crystal & space group & case & theory & remark & result & observed \\
\hline
Na2H4Te2O7 & P-1 & (101) surface, ending in TeO over O, from the bulk band edges & HSE & - & CBM depth below vacuum 1.82 eV & - \\
rhombohedral Co5Ga2Sm2(0001) surface & R-3m & a half-occupied layer of Co termination above Sm & r²SCAN & - & out-of-plane displacement of outer cobalt atoms (positive away from the slab centre) -0.39 Å & - \\
diamond-cubic Si & - & interstitial Au (Au_i) diffusion, charge state +1 & r²SCAN & - & barrier to long-range migration in 3D 0.16 eV & - \\
CaMg3SiN4 & I41/a & neutral Mg vacancy, site 16f at 0.02 0.09 0.06, Mg-rich & r²SCAN & - & defect formation enthalpy ΔH_f 5.06 eV & - \\
monoclinic Br4CsNbO & C2 & - & r2SCAN+rVV10 & - & formation enthalpy -1.73 eV/atom & - \\
tetragonal CGa2OSc6(101) surface & P4/mmm & ScGa termination above Sc2C & r²SCAN & - & vacuum work function 3.56 eV & - \\
orthorhombic Gd2O5Zr(110) surface & Cmcm & 2 O termination above O & r²SCAN & - & out-of-plane displacement of outer oxygen atoms (positive away from the slab centre) -0.03 Å & - \\
tetragonal CdP4Si2Zn & I-4 & C atom occupying a P lattice site (C_P) & HSE & - & (+/−) charge transition level above the VBM 0.14 eV; (+/−) charge transition level below the CBM 1.99 eV & - \\
triclinic S3V2(010) surface & P-1 & VS2 termination above V2S2 & r²SCAN & - & vacuum work function 5.41 eV & - \\
ZnTe & F-43m & P on Te's site next to a vacancy of Te & r²SCAN & the host may rearrange around P_Te–v_Te(-1); P_Te–v_Te can rearrange into a lower defect & metastable (0/−) charge transition level above the VBM 0.52 eV & - \\
Sr2GaTaO6 & I4/m & Cr on Ta's site & r2SCAN with HSE06 band edges & - & emission linewidth at 300 K for electron capture by the -1 charge state 0.68 eV & - \\
monoclinic O2Zr & - & Sm atom occupying a Zr lattice site (Sm_Zr), in the growth that favours it most & r2SCAN with HSE06 band edges & - & charge-state +1 formation energy (E_F at the VB maximum) 1.84 eV; charge-state 0 formation energy (E_F at the VB maximum) 2.25 eV; charge-state -1 formation energy (E_F at the VB maximum) 3.01 eV & - \\
CaGaGe & P63/mmc & (0001) surface, ending in Ca over Ga and, on the other side, ending in Ga over Ge & r²SCAN & - & average surface energy of the two slab faces 0.90 J m⁻²; mean direction-averaged surface stress (tensile positive) 0.7 N/m & - \\
bismuthinite (Bi2S3) & Pnma & Zr atom occupying a Bi lattice site (Zr_Bi), site 4c at 0.01 0.25 0.17 & r2SCAN+rVV10 with HSE06 band edges & further charges may be stable & (2+/+) charge transition level above the VBM 0.32 eV; (2+/+) charge transition level below the CBM 1.66 eV; (+/−) charge transition level above the VBM 1.92 eV; (+/−) charge transition level below the CBM 0.07 eV & - \\
Cr0.75V0.25B & Cmcm & random alloy & r²SCAN & - & V/N 8.4 A^3/atom & - \\
SmCoGe & Pnma & neutral Co vacancy, Co-rich & r²SCAN & - & defect formation enthalpy ΔH_f 0.31 eV & - \\
tetragonal CaPt2Si2(100) surface & P4/nmm & CaPt2Si2 termination above CaPt2Si2 & r²SCAN & - & vacuum work function 4.06 eV & - \\
tetragonal CdMg2S4Zn & I-42m & neutral missing Zn atom (v_Zn), Zn-rich & r²SCAN & - & change in net magnetic moment 0.0 μB & - \\
CdTe & P6422 & In on Cd's site & r2SCAN+rVV10 with HSE06 band edges & - & (+/0) charge transition level above the VBM 0.92 eV; (+/0) charge transition level below the CBM 0.00 eV & CdTe (F-43m): defect level below the conduction band 14.08 meV (for In, donor, Cd site, photoluminescence), defect level below the conduction band 14 meV (for In, donor, Cd site) \\
zinc blende GeSi & - & Sn–vacancy defect pair (Sn_Ge–v_Si), an ordered alloy & HSE & - & (+/0) charge transition level above the VBM 0.10 eV; (+/0) charge transition level below the CBM 0.99 eV; (0/−) charge transition level above the VBM 0.42 eV; (0/−) charge transition level below the CBM 0.67 eV; (−/2−) charge transition level above the VBM 0.65 eV; (−/2−) charge transition level below the CBM 0.44 eV & - \\
hexagonal BaS3Ti(11-21) surface & P63/mmc & BaS2 (out of BaS3) termination above Ti and, on the other side, S (out of BaS3) termination above Ti & r²SCAN & - & average surface energy of the two slab faces 0.43 J m⁻²; mean direction-averaged surface stress (tensile positive) 0.4 N/m & - \\
Hf7ZrO16 & P-1 & interstitial Hf, in the growth that favours it most & r2SCAN with HSE06 band edges & further charges may be stable & E_form (E_F at midgap) 0.98 eV & - \\
MgAlBO4 & Pnma & (110) surface, ending in BO over 2 O and O & r²SCAN & - & surface energy 1.56 J m⁻² & - \\
In2Si2O7 & C2/m & N on O's site, site 8j at 0.23 0.16 0.22, in the growth that favours it most & r2SCAN with HSE06 band edges & further charges may be stable & E_form (E_F at midgap) 2.60 eV & - \\
monoclinic BaGeO5Zr(100) surface & C2/c & O termination above O and BaZrGeO & r²SCAN & - & out-of-plane displacement of outer oxygen atoms (positive away from the slab centre) -0.20 Å & - \\
monoclinic O7PbTi3 & P21/m & Pb-on-Ti antisite (Pb_Ti), site 2e at 0.55 0.25 0.9 & r2SCAN with HSE06 band edges & further charges may be stable & (0/2−) charge transition level above the VBM 2.23 eV; (0/2−) charge transition level below the CBM 1.09 eV & - \\
monoclinic Ba3Bi3Sc(001) surface & P21/c & Ba termination above Bi, from the bulk band edges & r2SCAN+rVV10 & - & CBM depth below vacuum 1.91 eV & - \\
tetragonal Ag2CdSnTe4(110) surface & I-42m & Ag2Te2 termination above CdSnTe2, from the bulk band edges & r2SCAN+rVV10 & - & ionization energy 5.51 eV & - \\
cubic diamond (C) & - & Mg–vacancy pair (Mg_C–v_C) & r²SCAN & Mg_C–v_C(-3) may not be converged & binding energy (Mg_C²⁻ + v_C⁻ → (Mg_C-v_C)³⁻, energy released on pairing) 6.47 eV & - \\
rhombohedral Ba3IrO6Sr(02-21) surface & R-3c & O (out of BaSrO2) termination above O, Ba, Ir, Ba, O, O, BaSrO2 and O, from the bulk band edges & r²SCAN & - & CBM depth below vacuum 2.78 eV & - \\
AgIr(SO4)2 & C2/m & Cl on O's site, site 8j at 0.02 0.26 0.29, in the growth that favours it most & r2SCAN with HSE06 band edges & further charges may be stable & charge-state -1 formation energy (E_F at the VB maximum) 3.86 eV & - \\
hexagonal ClO12P3Pb5(10-12) surface & P63/m & O (out of Pb2O) termination above a half-occupied layer of Pb2O2, O, a half-occupied layer of Pb2P2O2, a half-occupied layer of Pb2O2, 2 Pb (out of Pb2O) and O & r²SCAN & - & direction-averaged surface stress (tensile positive) 0.2 N/m & - \\